Within r2SCAN+rVV10, one He atom in B-doped silica glass with B/Si = 4/15 (simulated as Si30B8O72) (at one cell's bottleneck, in a ring of 8 Si, 3 B and 11 O atoms, centred 1.99 Å from the nearest atom of the undisturbed glass, closest contact He to O 2.34 Å, at the transition state) (remark: the glass is a bond-switching model) is found to have a He Bader charge of -0.02 e, a maximum displacement d_max of any glass atom of 0.35 Å and a strain energy E_strain of the host glass of 0.06 eV.
Within r2SCAN, ZrO2:(Y,H) in the polar Pca2₁ phase, 6.25% cation-site Y and 3.12% anion-site H (no applied stress, Zr30Y2O62H2 quasirandom supercell (one configuration), homogeneous reversal via polar-spacer layer interchange) (remark: not checked against measurements) is found to have a relative energy of the reversed state (initial state = 0, dopants not redistributed) of 23.8 meV per formula unit and a spontaneous polarization P_s (half the switched charge along c) of 48.4 μC cm⁻².
F on O's site next to Zr on Y's site in cubic Y2O3 (Ia-3) (charge -1, spin 1/2, on the Y site with 6 O at a mean 2.28 Å, about C1 symmetry, nucleus: Y with 6 O at 2.24 to 2.39 Å, 3.77 Å from the atom with the most spin) was studied in HSE06 (remark: hardly checked against measurements for such a metal; the orbital term is left out, and may be large; the isotropic part lacks core polarization), where its isotropic part of the ⁸⁹Y hyperfine tensor equals -26.9 MHz and its anisotropic ⁸⁹Y hyperfine parameter b (A∥ = a + 2b) equals -3.00 MHz.
Within r2SCAN, Ru (Fm-3m) (under a constant hydrostatic pressure of 8 GPa, in tension along [111], other stresses relaxed, stress and strain counted from the hydrostatic state) (remark: past the first instability in r2SCAN) is found to have a minimum acoustic wave modulus ρv_min² (5% strain in tension) of 101.8 GPa, a minimum acoustic wave modulus ρv_min² (10% strain in tension) of 63.3 GPa and a minimum acoustic wave modulus ρv_min² (15% strain in tension) of 48.1 GPa.
Within r2SCAN+rVV10, the band of the antisymmetric C-H stretch of CH3 bonded to C (4 modes per cell) at the reacting site after the step O-AlMe(OiPr)* + H2O → O-Al(OH)(OiPr)* + CH4 (earlier: AlMe2(OiPr) monomer binds at O-H and loses Me as CH4) on amorphous InGaZnO4 surface carrying 6.9 × 10¹⁴ OH/cm² (cell area 1.2 nm²) (remark: one small patch, and a learned potential made the glass; the product may have lower forms) is found to have a mean bond distance of the stretching bonds of 1.094 Å and a Cartesian interatomic force constant along the bond of 29.7 eV/Å².
Within RPBE on r2SCAN geometries, Au migration by the vacancy mechanism in Ru2Al3 (I4/mmm) (on Ru's site, paired with a vacancy of Ru) (remark: the same calculation in r2SCAN missed its lab check; an upper bound) is found to have a diffusion activation energy at constant vacancy concentration of 2.91 eV.
three-coordinated Si defect (2 × Si, 1 × O neighbors) near the interface of Si(001) with Al2O3 (0.6 Å into the Si from interface 1, the upper (001) face of Si against Al2O3, total charge 0, reaction: among the atoms of Si-H + HCl, a step that breaks Si-H and O-H and forms Si-Cl, Al-O and H-H) was studied in HISS + transition-state theory with a kT/h prefactor (remark: one path at one site in one model; a more direct path may be much lower; not checked against measurements), where its order of magnitude, log10(k/s⁻¹), of the forward rate with zero-point vibrational energy correction at 125 °C equals -3.3 and its order of magnitude, log10(k/s⁻¹), of the forward rate with zero-point vibrational energy correction at 400 °C equals 3.5.
Within ωB97M-V/SMD//B3LYP-D4, the aqueous cleavage of the Ge-Si bond of GeH(SiH3)2-SiH3 (a cluster model of SiGe) by HF2⁻ with NH4⁺ (3 further explicit waters, etchant at 1 mol/L, its parts already together, direct path with no adduct) (remark: this method missed its lab check; ωB97M-V's barriers for Ge and SiGe are far above those from measured etch rates) is found to have a Δ‡G at 25 °C (greatest increase from the reactants or any preceding local minimum) of 175.0 kJ mol⁻¹ and a log10 k (Eyring, per bond, k in s⁻¹, 25 °C, 1 M preassociated etchant) of -17.9.
Within r2SCAN, polar Pca2₁ Hf0.5Zr0.5O2 containing Ag on 6.25% of cation sites together with compensating O-site vacancies on 4.69% of O sites (fully relaxed, single Hf15Zr15Ag2O61 SQS) (remark: not checked against measurements) is found to have a Hill-averaged bulk modulus of 192 GPa and a polycrystalline shear modulus in the Hill approximation of 83 GPa.
The removal of one surface atom as ZrCl(g) on initially bare ZrN(100) after substitution of 1.2 N per nm², each by 3 Cl (0.84 nm² surface cell) was studied in rev-vdW-DF2//r2SCAN+rVV10 (remark: not checked against measurements; an upper bound), where its lowest-energy removal cost among the sites examined, any ligands taken off the surface equals 8.62 eV.
Within PBEsol on HSE06 geometries, a S(C) center in 4H-SiC (4H polytype, charge +1, spin 1/2, on the hexagonal site of C, about Cs symmetry, nucleus: C with 4 Si at 1.84 to 1.89 Å, 1.84 Å from the atom with the most spin) is found to have an isotropic HFCC for ¹³C of 31.4 MHz, a dipolar part of the ¹³C hyperfine interaction, (A∥ − A_iso)/2 of 0.74 MHz and a net unpaired spin inside the atomic Voronoi polyhedron of 0.025 electrons.
Within HSE06, an Al vacancy near the interface of pseudomorphic Al0.5Ga0.5N on GaN(0001) (6.0 Å into the Al0.5Ga0.5N from interface 2, the N-face (000-1) of GaN against Al0.5Ga0.5N, site bonded to 4 N) (remark: one site in one model; shallow levels aren't counted; the defect moves or rebonds away from this site) is found to have a q(E_F = E_VBM), GaN of 3 e and an equilibrium charge state with E_F at the conduction band edge of GaN of -3 e.
CoFe (Pm-3m) (in shear on (112) along [-1-11], other stresses relaxed) was studied in PBEsol, where its strain energy at 1.4% shear strain equals 0.5 meV per atom, its strain energy at 3.5% shear strain equals 2.9 meV per atom, its strain energy at 7% shear strain equals 10.8 meV per atom, its strain energy at 10.5% shear strain equals 22.8 meV per atom, its strain energy at 14% shear strain equals 37.2 meV per atom and its strain energy at 17.5% shear strain equals 52.6 meV per atom.
the elementary step Ni(CO)4* + O* → Ni(CO)3* + CO2* on Ni(111) was studied in harmonic transition-state theory on rev-vdW-DF2 (remark: this method missed its lab check on barriers; the barrier may be far too high, as the path may not begin at the reactant's lowest pose; the path's real top is probably higher; only an estimate, as no saddle converged), where its 300 °C reverse rate constant per site at unit coverages, log10(k/s⁻¹) equals 3.1.
An In atom (bonded to 5 O at 2.05 to 2.31 Å) in amorphous indium zinc oxide with an atomic In:Zn ratio of 1:1 (sample 5, generated by quenching, no defect introduced) was studied in r2SCAN (remark: such values missed their lab check, which had only other elements; a learned potential made the glass), where its ¹¹⁵In quadrupolar coupling constant C_Q equals 105 MHz and its EFG asymmetry parameter η equals 0.81.
Within rev-vdW-DF2, the reaction Rh(acac)3* → Rh(acac)2* + acac* on Rh(211) precovered with 0.6 CH3 per nm² (1.78 nm² cell, acac: acetylacetonate) (remark: this method missed its lab check on clean surfaces' barriers; DFT didn't follow the whole path) is found to have an intrinsic activation energy of the surface step, from the adsorbed reactant of 0.92 eV.
MoO2Br2 on tetragonal MoSi2(112), Si-terminated, precovered with N(CH3)2 (4.0 nm⁻²) (surface cell area 1.24 nm²) was studied in rev-vdW-DF2 (remark: the surface itself rearranges), where its d(Mo_ads–Si_surf), shortest equals 2.54 Å, its shortest molybdenum-molybdenum bond from adsorbate to surface equals 3.05 Å, its d(Br_ads–Si_surf), shortest equals 2.38 Å, its d(O_ads–Si_surf), shortest equals 1.74 Å, its d(O_ads–Mo_surf), shortest equals 2.08 Å and its longest molybdenum-bromine bond length in the adsorbate equals 2.75 Å.
A Pt(Al) center in 2H-AlN (charge +1, spin 1, about C3v symmetry, nucleus: Al with 4 N at 1.87 to 1.89 Å, 3.18 Å from the atom with the most spin, mean of 6 alike) was studied in PBEsol on HSE06 geometries, where its ²⁷Al quadrupolar coupling constant equals -2.57 MHz and its net unpaired spin inside the atomic Voronoi polyhedron equals 0.016 electrons.
Within DD-PBE0 on HSE06 geometries, the (W(Hf) + Al(Zr)) complex in HfZrO4 (Pc) (polar orthorhombic phase, Hf and Zr in alternate (001) planes, charge -3, spin 1, about C1 symmetry, nucleus: O with 1 Hf at 2.10 Å, 1 W at 2.11 Å and 2 Zr at 2.14 to 2.20 Å, 2.11 Å from the atom with the most spin) is found to have a ¹⁷O hyperfine coupling (A_xx + A_yy + A_zz)/3 of 0.39 MHz, an A_dip(¹⁷O) (A∥ = A_iso + 2A_dip) of 2.65 MHz, an e²qQ/h for ¹⁷O of -1.50 MHz and a net unpaired spin inside the atomic Voronoi polyhedron of 0.063 electrons.
the gas-phase dissociation ScCl3(NMe3) → ScCl2(NMe3) + Cl was studied in PBE0-D3(BJ)//ωB97X-D3(BJ) (remark: not checked against measurements), where its bond dissociation energy at 0 K equals 5.33 eV.
Within rev-vdW-DF2, the reaction Ti(CH3)Cl* → Ti(CH3)* + Cl* on Si/Ti-terminated C54-TiSi2(131) (axes a < b < c) is found to have a titanium-chlorine distance in the activated complex (bond being broken) of 3.23 Å, a magnitude of the TS imaginary frequency with the slab atoms held fixed of 95 cm⁻¹, a net adsorbate charge at the transition state from Bader analysis of 0.00 e and a change in forward activation energy on including zero-point energy of -0.01 eV.
Within PBEsol ΔSCF on r2SCAN+rVV10 geometries, an O atom (bonded to N of the surface) of reacted O2 (split into O (on N) and O (on Si)) on amorphous Si2N2O with 1.7 NH2, 3.4 OH and 3.4 NH per nm² (coverage 0.85 per nm²) (remark: not checked against measurements; one small patch, and a learned potential made the glass; the surface is metastable, as it has a lower form; other products may be lower; less sure, as electrons probably drifted into a level that the hole pulls down) is found to have an O 1s binding energy shift relative to O bonded to 2 H in gas-phase H2O of -2.03 eV.
Mg GB diffusion in bcc Mo (along the Σ3(111)[1-10] STGB) was studied in RPBE (remark: the same calculation in r2SCAN missed its lab check), where its substitutional magnesium energy relative to the most stable magnesium state there equals 0.00 eV, its relative energy of the substitutional Mg–vacancy pair on Mo sites, referenced to the most stable Mg state there equals 0.93 eV and its Mg interstitial(cy) energy relative to the Mg ground-state configuration there equals 0.98 eV.
the gas-phase dissociation CrO2(NEtMe)2⁺ → CrO(NEtMe)2 + O⁺ was studied in ωB97M-V//ωB97X-D3(BJ) (remark: not checked against measurements; the double hybrid and the other functionals disagree; spin-contaminated), where its ΔE_diss(0 K) equals 10.98 eV.
Within r2SCAN+rVV10, one Se atom on unsupported pristine monolayer MoS2 in the 1H phase (activated complex for permeation) (remark: bonds of the sheet break open; the guest pulls one of the sheet's atoms from its place) is found to have a deformation energy E_def of the sheet of 9.55 eV and a M_tot (spin) of 0.00 Bohr magnetons.
Within r2SCAN+rVV10 on r2SCAN geometries, Bi_i in amorphous La2O3 (charge state +1, averaged over cells) (remark: not checked against measurements; a learned potential made the glass; a lower path may be missing; a saddle is unconfirmed; the glass settles at the lowest site, which raises the barrier) is found to have an E_m (10 Å, from lowest-energy site) of 6.70 eV.
Within r2SCAN on r2SCAN+rVV10 geometries, Cl-doped 2H-MoSe2 (P63/mmc, 6.25% of Se sites substituted, 2.0×10²¹ cm⁻³) (bulk vdW solid, neutral dopant array, undoped-host lattice parameters from r2SCAN+rVV10, site point group 3m, SOC off) (remark: the same calculation in HSE06 missed its lab check; another form is close in energy, and other methods may prefer it) is found to have a computed change in E_g on adding as many electrons to the undoped host in jellium of -0.010 eV.
Within r2SCAN with a full core hole, an O atom (neighbours Ga at 1.75 Å (which has 3 O), Zn at 1.98 Å (4 O), In at 2.25 Å (6 O); 3.41 Å from the defect) at an O vacancy (charge +2; the missing O was bonded to 2 In and 1 Ga; nearest metals Ga at 2.4 Å, In at 2.4 Å, In at 2.4 Å, Zn at 3.0 Å and In at 3.6 Å) in non-crystalline In–Ga–Zn oxide with [In]:[Ga]:[Zn] = 1:2:1 (1 eV broadening, energies calibrated against the measured ZnO peak) (remark: not checked against measurements; a learned potential made the glass) is found to have a σ_peak (O K-edge absorption, 1st of 4 peaks) of 0.55 Mb, a σ_abs at O K-edge peak 2 of 4 of 1.04 Mb, an O K-edge absorption cross section at the 3rd of 4 peaks of 0.74 Mb and a maximum cross-section of the 4th of 4 peaks in the O K-edge absorption spectrum of 0.36 Mb.
Within r2SCAN, Zn on Ag's site next to a vacancy of Ag in Ag (Fm-3m) (in the lowest form on its migration path) (remark: a rival form or path lies close; the same calculation in PBEsol missed its lab check) is found to have a V_rel of -8.9 Å3.
The ligand transfer F* + CCl4 → Cl* + CFCl3, which hands Cl to a top Hf atom (originally bonded to 5 F and 3 O) on F-terminated m-HfO2(-111) (18.3 F nm⁻²) (1.31 nm² surface cell) was studied in ωB97M-V//r2SCAN+rVV10 (remark: r2SCAN+rVV10 missed its lab check on barriers; a lower path may exist; other bonds change too; the product has a lower form; the starting site has a lower form; the surface is metastable, as it has a lower form), where its overall barrier height with desorption, max(E_j − E_i) for state j after state i equals 1.50 eV.
the reaction Ni(CH2CHCH2)(Cp)* → Ni(CH2CCH2)(Cp)* + H* on Ni-terminated δ-Ni2Si(100) (axes b < a < c) precovered with 5.7 CH3 per nm² (1.05 nm² cell) was studied in r2SCAN+rVV10//rev-vdW-DF2 (remark: the same calculation in rev-vdW-DF2 missed its lab check on clean surfaces' barriers; the layer rearranges into a higher form than its reference, and a lower one may exist; it binds differently on the clean surface), where its ΔE_TS relative to the clean surface (gas-phase reference for both) equals 2.08 eV.
Ga at the Mo(110)/TiN(111) coincidence interface with Ti-terminated TiN (most energetically favourable site, 1 impurity atom per 0.98 nm², cell matching 14:13, misorientation 0.8°, strain on TiN 0.2%/-2.7%) was studied in r2SCAN (remark: an idealized interface, with no sites tried inside the TiN), where its shortest Ga-Mo distance from the solute equals 2.71 Å, its shortest Ga-Ti distance from the solute equals 2.71 Å, its shortest Ga-N distance from the solute equals 3.52 Å, its net atomic charge of the Ga solute (Bader) equals -0.54 e and its Voronoi polyhedral volume of the Ga solute atom equals 16.3 Å3.